Simulation summary

NF3 on Si0.5Ge0.5(100) whose Si–Ge dimers carry OH on Si and H on Ge, alternating sides along the row (coverage 0.82 per nm², reacted: split into NF2 (on Ge) and F (on Si), 1 F-N bond opened) was studied in RPBE-D3//r²SCAN+rVV10 (remark: not checked against measurements; one random arrangement of the alloy; other products may be lower), where its reactive chemisorption energy, gas-phase reference (negative = exothermic) equals -3.11 eV. XeF2 on Si(100)-(2×1) where every dimer carries one NH2 on one atom and one H on the other, the NH2 always on the same side of the row (coverage 0.85 per nm², reacted: split into Xe (unbound) and 2 × F (on Si), 2 Xe-F bonds opened) was studied in HSE06-D3//r²SCAN+rVV10 (remark: not checked against measurements; other products may be lower), where its reactive chemisorption energy, gas-phase reference (negative = exothermic) equals -6.95 eV. F2 on an otherwise clean Ni(111) surface (coverage 1.20 per nm², reacted: split into 2 × F (on Ni), 1 F-F bond opened) was studied in r²SCAN+rVV10 (remark: this method missed its lab check), where its reactive chemisorption energy, gas-phase reference (negative = exothermic) equals -6.88 eV. clean GaN(10-10) with adsorbed W(CO)6 (coverage 1.01 per nm², reacted: split into WC6O5 (on Ga and N) and O (on Ga), 1 C-O bond opened) was studied in r²SCAN+rVV10 (remark: not checked against measurements; other products may be lower), where its reactive chemisorption energy, gas-phase reference (negative = exothermic) equals -4.16 eV. Within r²SCAN+rVV10, XeF2 adsorbed on the hydroxylated monoclinic HfO2 (001) surface (7.6 bridging OH/nm²) (coverage 0.95 per nm², reacted: split into Xe (unbound) and 2 × F (on Hf), 2 Xe-F bonds opened) (remark: not checked against measurements; other products may be lower) is found to have a reactive chemisorption energy, gas-phase reference (negative = exothermic) of -1.86 eV. Within ωB97M-V//r²SCAN+rVV10, O3 adsorbed on an α-cristobalite SiO2(101) slab carrying 4.9 OCH3 per nm² (coverage 0.61 per nm², reacted: split into CH2O (with CH2 from the surface, unbound) and O2 (unbound), 1 O-O bond opened) (remark: not checked against measurements; other products may be lower) is found to have a reactive chemisorption energy, gas-phase reference (negative = exothermic) of -3.85 eV. SiMeCl3 adsorbed on bare monoclinic ZrO2(-111) (coverage 0.75 per nm², reacted: split into SiCH3Cl2 (on O and Zr) and Cl (on Zr), 1 Si-Cl bond opened) was studied in ωB97M-V//r²SCAN+rVV10 (remark: not checked against measurements; other products may be lower), where its reactive chemisorption energy, gas-phase reference (negative = exothermic) equals -3.16 eV. Within r²SCAN+rVV10, SiH2(NHtBu)2 adsorbed on fluorinated rutile SnO2(110), with 4.7 terminal F and 4.7 bridging F per nm² (coverage 0.58 per nm², reacted: its Si on 1 F, rearranged, and in the adsorbate 1 Si-H bond opened and 1 N-H bond formed) (remark: not checked against measurements; electrons probably enter the slab's conduction band, so it's sensitive to the cell and method; depends on the slab's thickness; other products may be lower) is found to have a reactive chemisorption energy, gas-phase reference (negative = exothermic) of -3.58 eV. Within rev-vdW-DF2, ClF3 adsorbed on bare Pd(111) (coverage 0.95 per nm², reacted: split into Cl (on Pd) and 3 × F (on Pd), 3 Cl-F bonds opened) (remark: the same calculation in r2SCAN+rVV10 missed its lab check) is found to have a reactive chemisorption energy, gas-phase reference (negative = exothermic) of -5.79 eV. SiHMe3 adsorbed on fluorinated anatase TiO2(101), with 5.2 terminal F and 5.2 bridging F per nm² (coverage 0.86 per nm², reacted: split into SiC2H6 (on F) and CH4 (unbound), 1 Si-H and 1 Si-C bonds opened and 1 C-H bond formed) was studied in RPBE-D3//r²SCAN+rVV10 (remark: not checked against measurements; electrons probably enter the slab's conduction band, so it's sensitive to the cell and method; other products may be lower), where its reactive chemisorption energy, gas-phase reference (negative = exothermic) equals -1.72 eV. Within RPBE-D3//r²SCAN+rVV10, ClF3 on the bare Y2O3(111) surface, bixbyite structure (coverage 0.52 per nm², reacted: split into F2Cl (on Y) and F (on Y), 1 Cl-F bond opened) (remark: not checked against measurements; the gap nearly closes, so it's sensitive to the cell and method) is found to have a reactive chemisorption energy, gas-phase reference (negative = exothermic) of -4.30 eV. Within r²SCAN+rVV10, BF3 on bare beta-Si3N4(0001) (coverage 0.67 per nm², reacted: split into BF2 (on N and Si) and F (on Si), 1 B-F bond opened) (remark: not checked against measurements; the surface is metastable, as it has a lower form; other products may be lower) is found to have a reactive chemisorption energy, gas-phase reference (negative = exothermic) of -4.35 eV. MoCl5 on fluorinated β-Ga2O3(010) (2.9 terminal F and 8.7 bridging F per nm²) (coverage 0.73 per nm², reacted: split into MoFCl4 (with F from the surface, on F and Ga) and Cl (on Ga), 1 Mo-Cl bond opened) was studied in RPBE-D3//r²SCAN+rVV10 (remark: not checked against measurements; the surface is metastable, as it has a lower form; other products may be lower), where its reactive chemisorption energy, gas-phase reference (negative = exothermic) equals -1.50 eV. SiMe4 adsorbed on hydroxylated bixbyite In2O3(111), with 3.4 bridging OH per nm² (coverage 0.56 per nm², reacted: split into SiC3H9 (on O) and CH3O (with O from the surface, unbound), 1 Si-C bond opened) was studied in RPBE-D3//r²SCAN+rVV10 (remark: not checked against measurements; electrons probably enter the slab's conduction band, so it's sensitive to the cell and method; other products may be lower), where its reactive chemisorption energy, gas-phase reference (negative = exothermic) equals -0.63 eV. SiH2Cl2 on InP(100)(2×2) terminated by P dimers carrying one H per dimer (coverage 0.72 per nm², reacted: split into SiH2Cl (on P) and Cl (on In), 1 Si-Cl bond opened) was studied in r²SCAN+rVV10 (remark: not checked against measurements; other products may be lower), where its reactive chemisorption energy, gas-phase reference (negative = exothermic) equals -0.68 eV. Within r²SCAN+rVV10, InMe3 adsorbed on bare WC(0001), ending in W (coverage 1.14 per nm², reacted: split into InCH3 (on W) and 2 × CH3 (on W), 2 In-C bonds opened) (remark: this method missed its lab check) is found to have a reactive chemisorption energy, gas-phase reference (negative = exothermic) of -5.01 eV. clean TiC(100) with adsorbed OH (coverage 0.82 per nm², reacted: split into O (on C and Ti) and H (on C), 1 O-H bond opened) was studied in r²SCAN+rVV10 (remark: this method missed its lab check; other products may be lower), where its reactive chemisorption energy, gas-phase reference (negative = exothermic) equals -3.56 eV. Within RPBE-D3//r²SCAN+rVV10, SiH2Cl2/AlN(10-10) with Al–F capping on every top Al and N–H capping on every top N (coverage 1.08 per nm², reacted: split into SiH2FCl (with F from the surface, unbound) and Cl (on Al), 1 Si-Cl bond opened) (remark: not checked against measurements; other products may be lower) is found to have a reactive chemisorption energy, gas-phase reference (negative = exothermic) of -0.60 eV. AsH3 on an otherwise clean Ta(110) surface (coverage 0.81 per nm², reacted: split into As (on Ta) and 3 × H (on Ta), 3 As-H bonds opened) was studied in RPBE (remark: the same calculation in r2SCAN+rVV10 missed its lab check), where its reactive chemisorption energy, gas-phase reference (negative = exothermic) equals -5.09 eV. Within rev-vdW-DF2//r²SCAN+rVV10, hydroxylated wurtzite ZnO(0001) (5.6 bridging OH per nm²) with adsorbed B2H6 (coverage 0.92 per nm², reacted: 1 of its B on 1 O, 1 of its H on 1 Zn, rearranged, and in the adsorbate 1 B-H bond opened, and in the surface 4 Zn-O bonds opened) (remark: not checked against measurements; the slab has an unscreened polarization field; other products may be lower) is found to have a reactive chemisorption energy, gas-phase reference (negative = exothermic) of -1.48 eV. adsorbed diethylzinc on clean GaSb(110) (coverage 0.63 per nm², reacted: split into ZnC2H5 (on Sb) and C2H5 (on Ga), 1 Zn-C bond opened) was studied in HSE06-D3//r²SCAN+rVV10 (remark: the same calculation in r2SCAN+rVV10 missed its lab check; other products may be lower), where its reactive chemisorption energy, gas-phase reference (negative = exothermic) equals -1.68 eV. BCl3 on an otherwise clean Ru(10-10) surface (coverage 1.09 per nm², reacted: split into BCl (on Ru) and 2 × Cl (on Ru), 2 B-Cl bonds opened) was studied in rev-vdW-DF2 (remark: the same calculation in r2SCAN+rVV10 missed its lab check; other products may be lower), where its reactive chemisorption energy, gas-phase reference (negative = exothermic) equals -3.99 eV. EtOH adsorbed on bare 4H-SiC(11-20) (coverage 0.93 per nm², reacted: split into C2H5O (on Si) and H (on C), 1 O-H bond opened) was studied in r²SCAN+rVV10 (remark: this method missed its lab check; other products may be lower), where its reactive chemisorption energy, gas-phase reference (negative = exothermic) equals -3.55 eV. Within r²SCAN+rVV10, clean RuO2(110) with adsorbed BCl3 (coverage 0.85 per nm², reacted: split into BCl2 (on O and Ru) and Cl (on Ru), 1 B-Cl bond opened) (remark: this method missed its lab check; the slab's magnetism is unchecked; the slab's magnetism is probably much exaggerated; other products may be lower) is found to have a reactive chemisorption energy, gas-phase reference (negative = exothermic) of -3.02 eV.